{"formula": "ZnNi6Ta", "sg": "P4/mmm, No. 123", "xc": "r2SCAN meta-GGA", "magnetization [T]": 0.069, "spin polarisation P(E_F) [%]": -78}
{"formula": "AlCoY4", "sg": "C2/c, No. 15", "xc": "r2SCAN meta-GGA", "ΔE_f [eV/atom]": -0.15}
{"formula": "PdY3Ge3", "sg": "C2/m, No. 12", "xc": "r2SCAN meta-GGA", "plasma energy [eV]": 2.48, "root mean square (RMS) electron velocity on the Fermi surface [×10⁵ m/s]": 3.50, "bulk resistivity × electron mean free path [×10⁻¹⁶ Ω m²]": 29.6, "lowest plasma frequency ω_p [eV]": 2.22, "highest plasma frequency ω_p in any direction [eV]": 2.94, "electrical resistivity times electron mean free path (ρ·λ) for transport along the best axis [×10⁻¹⁶ Ω m²]": 22.0}
{"formula": "OsGdSr2O6", "sg": "P2_1/c, No. 14", "xc": "r2SCAN meta-GGA", "5d orbital population per Gd atom (occupied states)": 1.3, "normalized first moment of the occupied Gd 5d projected density of states about the VBM [eV]": -3.92, "4f orbital population per Gd atom (occupied states)": 7.1, "normalized first moment of the occupied Gd 4f projected density of states about the VBM [eV]": -3.27, "5d orbital population per Os atom (occupied states)": 5.2, "normalized first moment of the occupied Os 5d projected density of states about the VBM [eV]": -4.42}
{"formula": "RuLiCsF6", "sg": "P312, No. 149", "xc": "r2SCAN meta-GGA", "5p orbital population per Cs atom (occupied states)": 6.0, "normalized first moment of the occupied Cs 5p projected density of states about the VBM [eV]": -7.18, "4d orbital population per Ru atom (occupied states)": 5.6, "normalized first moment of the occupied Ru 4d projected density of states about the VBM [eV]": -4.06, "2p orbital population per F atom (occupied states)": 5.6, "normalized first moment of the occupied F 2p projected density of states about the VBM [eV]": -4.80}
{"formula": "K2ZnSbS4H", "sg": "P-1, No. 2", "xc": "r2SCAN meta-GGA", "⟨q_Bader⟩(K) [e]": 0.84, "⟨q_Bader⟩(Zn) [e]": 0.93, "⟨q_Bader⟩(Sb) [e]": 1.16, "⟨q_Bader⟩(H) [e]": -0.06, "⟨q_Bader⟩(S) [e]": -0.93}
{"formula": "ScFe2Ba3O9", "sg": "P-3m1, No. 164", "xc": "r2SCAN+U", "shear modulus [GPa]": 83.5, "elastic modulus (E) [GPa]": 208, "Poisson's ratio": 0.24, "density [g/cc]": 6.14, "K [GPa]": 135, "universal anisotropy index A^U": 0.24}
{"formula": "TbTe3", "sg": "Cmcm", "xc": "r2SCAN+rVV10", "volume [Å3/atom]": 30.0}